{"compound": "Si(001)-2x1:H containing one Ge atom in the subsurface position right below the reaction site", "system": "reaction SiH2(g) + H* → SiH3* (insertion in a surface bond) at a surface Si atom, in-plane supercell area 2.36 nm²", "method": "HSE06-D3(BJ)//r²SCAN+rVV10", "remark": "not checked against measurements; a structure isn't fully relaxed", "energy of the product relative to the separated reactants [eV]": -3.04}
{"compound": "clean Ru(101̄0) slab", "system": "etch step NF3(g) → F (on 1 Ru) + NF2 (on 1 Ru) (NF3 breaking its N-F bond), 0.92 nm² slab cell", "method": "rev-vdW-DF2//r²SCAN+rVV10", "remark": "not checked against measurements; its electronic state is in doubt; r2SCAN+rVV10's magnetism here may be an artefact", "E(product) − E(separated reactants) [eV]": -3.10}
{"compound": "H-transfer step from adsorbed CH₂C(CH)O to the Rh(111) surface, CH₂C(CH)O* → CH₂C(C)O* + H*", "method": "RPBE//rev-vdW-DF2", "remark": "not checked against measurements", "ΔrE for separately adsorbed species [eV]": -0.04}
{"compound": "amorphous Al₂O₃ with 7.2×10¹⁴ OH/cm²", "system": "reaction O-H* + Hf(MeCp)2Me(OMe) → O-Hf(MeCp)2(OMe)* + CH4 (Hf(MeCp)2Me(OMe) = methoxo(methyl)bis(methylcyclopentadienyl)hafnium), in-plane cell area 2.22 nm²", "method": "HSE06-D3(BJ)//r²SCAN+rVV10", "remark": "not checked against measurements; one patch of a glass that a learned potential made; the slab has a lower form", "reaction energy from the separated reactants to the adsorbed products [eV]": -2.78, "reaction energy to the fully separated products, referenced to the separated reactants [eV]": -2.49, "by-product desorption energy [eV]": 0.28}
{"compound": "Al(CH₂CHCH₂)Cl₂* → AlCl₂* + CH₂CHCH₂* on Al/Rh-terminated RhAl(110)", "method": "rev-vdW-DF2", "remark": "this method puts whole depositions too far uphill", "ΔrE for separately adsorbed species [eV]": -0.35}
{"compound": "the reaction Ir(MeCp)(chd)* + O* → Ir(chd)* + cyclo[C(CH3)(O)CHCHCHCH]* on Ir(211)", "system": "chd: 1,3-cyclohexadiene", "method": "r²SCAN+rVV10//rev-vdW-DF2", "remark": "this method puts whole depositions too far uphill", "ΔrE for separately adsorbed species [eV]": -0.54}
{"compound": "SiCl₃OH* → SiCl₂OH* + Cl* on the Si-terminated tetragonal MoSi₂(112) surface", "method": "RPBE//rev-vdW-DF2", "remark": "not checked against measurements", "ΔrE for separately adsorbed species [eV]": -0.82}
{"compound": "clean TiN (100) facet", "system": "reaction HfCp(OMe)3 → C8H13HfO3* + H* (by C-H scission, with the H going to the surface's N; HfCp(OMe)3 = (cyclopentadienyl)trimethoxohafnium), in-plane cell area 1.16 nm²", "method": "r²SCAN+rVV10", "remark": "not checked against measurements", "reaction energy from the separated reactants to the adsorbed products [eV]": -2.30}
{"compound": "the reaction CH3CH2OH* + Cl* → CH3CH2O* + HCl* on Ni(111)", "method": "r²SCAN+rVV10//rev-vdW-DF2", "remark": "not checked against measurements", "ΔrE for separately adsorbed species [eV]": 1.09}
{"compound": "BO(a) → B(a) + O(a) dissociation step on the Al-terminated (001) facet of θ-CuAl₂", "method": "optB88-vdW//rev-vdW-DF2", "remark": "not checked against measurements", "ΔrE for separately adsorbed species [eV]": -0.74}
{"compound": "reaction chain-C6* → CCCCC* + C* on Si-terminated PtSi(011) (axes b < a < c)", "system": "chain-C6: a chain of bare carbon atoms", "method": "r²SCAN+rVV10//rev-vdW-DF2", "remark": "not checked against measurements", "ΔrE for separately adsorbed species [eV]": 1.51}
{"compound": "Si(111) covered by 1 ML H (one per top Si atom)", "system": "etch step F2(g) → F (on its neighbour Si and a further Si) + F (on the site's own Si), with the surface's Si-Si parted (the first reaction of F2 near the Si-Si back bond of (*Si)3SiH), 1.15 nm² slab cell", "method": "RPBE//r²SCAN+rVV10", "remark": "not checked against measurements", "E(product) − E(separated reactants) [eV]": -4.29}
{"compound": "Cl-transfer step from adsorbed AlCl₂ to the Mo(111) surface, AlCl₂* → AlCl* + Cl*", "method": "rev-vdW-DF2", "remark": "this method puts whole depositions too far uphill", "ΔrE for separately adsorbed species [eV]": -0.28}
{"compound": "a-HfO₂ surface, OH coverage 6.7 nm⁻²", "system": "reaction O-H* + O-Hf(NEtMe)3* → (O)2Hf(NEtMe)2* + HNEtMe (later ligand exchange; following O-H* + Hf(NEtMe)4 → O-Hf(NEtMe)3* + HNEtMe; the grafted Hf is bonded to two O and one OH of the surface), in-plane supercell area 1.19 nm²", "method": "RPBE//r²SCAN+rVV10", "remark": "not checked against measurements; one patch of a glass that a learned potential made", "reaction energy to separated products at the most favourable site found [eV]": -1.07, "reaction energy ΔE before by-product desorption, products adsorbed [eV]": -0.46}
{"compound": "the reaction H2O* → OH* + H* on Al/Ir-terminated IrAl(110)", "method": "rev-vdW-DF2", "remark": "not checked against measurements", "ΔrE for separately adsorbed species [eV]": -0.61}
{"compound": "the reaction MoO(NH)(OH)Cl* → MoO(OH)Cl* + NH* on Mo/N-terminated β-Mo2N(001)", "method": "optB88-vdW//rev-vdW-DF2", "remark": "this method puts whole depositions too far uphill", "ΔrE for separately adsorbed species [eV]": 0.30}
{"compound": "a-Si₂N₂O surface with 1.7 NH₂ nm⁻², 3.4 OH nm⁻² and 3.4 NH nm⁻²", "system": "reaction Ru(tmm)(CO)3 → Ru(tmm)(CO)2* + CO (Ru(tmm)(CO)3 = tricarbonyl(trimethylenemethane)ruthenium), in-plane cell area 1.18 nm²", "method": "HSE06-D3(BJ)//r²SCAN+rVV10", "remark": "not checked against measurements; its edge-sharing tetrahedra may be unusually reactive; one patch of a glass that a learned potential made; the slab has a lower form", "reaction energy from the separated reactants to the adsorbed products [eV]": 0.46, "reaction energy to the fully separated products, referenced to the separated reactants [eV]": 0.70, "by-product desorption energy [eV]": 0.24}
{"compound": "amorphous TiO₂ with 4.1×10¹⁴ OH/cm²", "system": "reaction O-[C5H13O2Si]* + MoO2Cl2 → O-MoOCl2(O[C5H13O2Si])* at a full inhibitor layer of trimethoxy(propyl)silane (bound by Si(nPr)(OMe)3 + H* → SiC5H13O2* + CH4O; 2.0 per nm²), less one molecule per cell,, in-plane cell area 1.46 nm²", "method": "optB88-vdW//r²SCAN+rVV10", "remark": "not checked against measurements; one patch of a glass that a learned potential made; other bonds change too", "reaction energy from the separated reactants to the adsorbed products [eV]": -0.74}
{"compound": "Ta(CH₃O)₃(NH)* dissociation into Ta(CH₃O)₂(NH)* + CH₃O* on the nitrogen-terminated (101̄1) surface of ε-TaN", "method": "optB88-vdW//rev-vdW-DF2", "remark": "this method puts whole depositions too far uphill", "ΔrE for separately adsorbed species [eV]": -0.93}
{"compound": "reaction Ir(cyclo[CCH2CH2CHCHCH2CH2CH])(EtCp)* → Ir(EtCp)* + cyclo[CCH2CH2CHCHCH2CH2CH]* on Si-terminated IrSi(011) (axes b < a < c)", "method": "r²SCAN+rVV10//rev-vdW-DF2", "remark": "this method puts whole depositions too far uphill", "ΔrE for separately adsorbed species [eV]": -1.15}
{"compound": "CoI₂* → CoI* + I* on Al/Co-terminated CoAl(110)", "method": "r²SCAN+rVV10//rev-vdW-DF2", "remark": "this method puts whole depositions too far uphill; the energy of spin polarization is rev-vdW-DF2's; the program warned about an electronic state; the slab's lower magnetic state isn't used", "ΔrE for separately adsorbed species [eV]": -0.13}
{"compound": "Zr₂Al₂O₇ glass", "system": "reaction Al-O + HF → Al-F + H-O of one molecule with one Al-O bond, site-averaged over 3 representative bonds", "method": "PBE0-D3(BJ) on r²SCAN+rVV10 geometries", "remark": "the same calculation in r2SCAN+rVV10 missed its lab check on reaction energies; a learned potential made the glass; the search is unsure in glasses with a metal; many such bonds gave no path; at some sites the attacked bond doesn't fully break; at some sites it includes a lasting rearrangement of the glass", "overall reaction energy from the free gas molecule and guest-free glass to the product (negative if downhill) [eV]": -0.36}
{"compound": "CHNH* → CNH* + H* on Si/Ti-terminated Ti₅Si₃(0001)", "method": "RPBE//rev-vdW-DF2", "remark": "not checked against measurements; its magnetic state may differ from rev-vdW-DF2's; the program warned about an electronic state", "ΔrE for separately adsorbed species [eV]": -0.53}
{"compound": "β-Si₃N₄(0001) surface terminated with 6.0 OH nm⁻² and 6.0 NH nm⁻²", "system": "reaction C4H12NOSi* + H* → C4H13NOSi at a full inhibitor layer of bis(dimethylamino)dimethylsilane (bound by SiMe2(NMe2)2 + H* → SiC4H12N* + C2H7N; 2.0 per nm²), in-plane cell area 1.50 nm²", "method": "rev-vdW-DF2//r²SCAN+rVV10", "remark": "r2SCAN+rVV10 missed its lab check on layers' densities and losses; the product isn't quite the equation's; the slab has a lower form", "reaction energy to the separated products [eV]": 4.13}